Simulation summary

Formula & Symmetry & System & Method & Remark & Calculated band gap [eV] \\
\hline
Cd1 Hg1 In8 Sb8 Se2 & Cm, #8 & - & HSE06 hybrid DFT & - & 0.24 \\
YPtSn & P-62m & - & HSE06 hybrid DFT & - & 0.00 \\
Rb2ScAgF6 & R-3 & - & DFT-LDA & - & 3.03 \\
RuNi4Al5 & P4/m & (101) surface, 10.7 Å film & DFT-LDA & - & 0.00 \\
BaPbSrCaTe4 & P2/m & - & r2SCAN meta-GGA & - & 2.22 \\
intermetallic CaNiAl(010) surface & Pbcm, #57 & slab thickness = 3.7 Å & DFT (PBEsol) & - & 0.00 \\
YAg2Al2 & P4/nmm & - & HSE06 hybrid DFT & - & 0.00 \\
AZTS & I-42m, #121 & - & WC & doubtful: the gap is so narrow that the bands may be crossed or inverted & 0.11 \\
sodium gadolinium selenide (NaGdSe2) & R-3m, #166 & (11-20) facet, slab thickness = 6.2 Å & HSEsol & - & 1.86 \\
Ba3SiO5 & P-43m & - & DD-r2SCANH & - & 5.74 \\
BaAg2SiSe2Te2 & C2 & (100) surface, 11.0 Å film & HISS & doubtful: the cells may differ in a second way, such as a distortion that only some of them made, so their differences needn't come from the stated change & 2.29 \\
magnesium cadmium oxide (Mg2CdO3) & Cc, #9 & (010) facet, slab thickness = 15.1 Å & r2SCAN+D3(BJ)-ATM & - & 2.13 \\
C9 Ca9 Se1 Te2 & P-62m, #189 & - & HSE06 hybrid DFT & - & 1.68 \\
intermetallic Ca2Mg6Y & P6/mmm, #191 & - & HSEsol & - & 0.00 \\
cadmium mercury oxide (CdHgO2) & C2/m, #12 & - & HSE06 hybrid DFT & - & 1.81 \\
cesium copper gold iodide (Cs2CuAuI6) & I4/mmm, #139 & (100) facet, slab thickness = 16.1 Å & r2SCAN meta-GGA & - & 0.84 \\